Calculated properties

LiPuNb2N4 (space group P2/m, no. 10); r2SCAN; formation enthalpy -1.30 eV/atom
Y4AlSeS2 (space group P2/m); r2SCAN; EFG V_zz (Al) 2.92 ×10²¹ V/m²; EFG asymmetry parameter η at the Al site 0.12; unsigned quadrupole coupling constant (QCC) of Al 10.4 MHz; maximum aluminum nuclear quadrupole resonance (NQR) frequency 3.10 MHz; EFG V_zz (Se) 4.58 ×10²¹ V/m²; EFG asymmetry parameter η at the Se site 0.23
CaY2Ge4O12 (space group Cmme, no. 67); HSE06; theoretical bandgap energy 5.23 eV
LaY2Ru (space group Pnma), 99Ru Mössbauer spectrum; r2SCAN; Ru Mössbauer isomer shift with respect to ruthenium metal 0.09 mm/s; eQV_zz(Ru) 0.92 mm/s; EFG V_zz (Ru) 11.8 ×10²¹ V/m²; EFG asymmetry parameter η at the Ru site 0.05
C17H19ClN2O (space group P-1, no. 2); r²SCAN+rVV10; EFG V_zz (O) 13.0 ×10²¹ V/m²; EFG asymmetry parameter η at the O site 0.25; unsigned quadrupole coupling constant (QCC) of O 8.05 MHz; maximum oxygen nuclear quadrupole resonance (NQR) frequency 2.38 MHz; EFG V_zz (Cl) 34.9 ×10²¹ V/m²; EFG asymmetry parameter η at the Cl site 0.13
C12H7Cl4NO2S (space group P-1, no. 2); r²SCAN+rVV10 shifted to the HSE06 gap; static refractive index n(0) 1.79; high-frequency dielectric constant 3.21; 589 nm refractive index 1.84; birefringence in the long-wavelength limit 0.217; birefringence at 589 nm 0.238; Abbe no. 22
monoclinic lead(II) phosphate; r²SCAN+rVV10; theoretical bandgap energy 4.04 eV
vanadium(III) sulphate (space group C2/c, no. 15); r²SCAN+U; total magnetic moment per atom 0.24 Bohr magnetons per atom
RbTaOBr2Cl2 (space group C2, no. 5); r²SCAN + spin-orbit coupling; SOC-induced valence-band spin splitting 18 meV; k-linear spin-splitting coefficient of the valence band 0.22 eV Å; spin splitting Δ_CB 18 meV; spin-splitting parameter α of the conduction band 0.10 eV Å
Fr2CaAt4 (space group I4/mmm, no. 139); r²SCAN+rVV10 shifted to the HSE06 gap; lowest photon energy with direct absorption coefficient α_dir ≥ 1 μm⁻¹ 3.81 eV; theoretical onset energy in excess of the band gap E_g 0.15 eV; lowest photon energy with direct absorption coefficient α_dir ≥ 10 μm⁻¹ 4.64 eV; α_dir(589 nm) 0.00 per μm; ideal solar cell efficiency for a 0.5 μm thick absorber with direct absorption only 0.2 %
Sc7V9O24 (space group P1, no. 1); r²SCAN+U; incompressibility 196 GPa
Nb6FeSn (space group Pm-3, no. 200); r2SCAN; mean Nb Bader volume 17.2 Å^3; mean Fe Bader volume 16.2 Å^3; mean Sn Bader volume 22.0 Å^3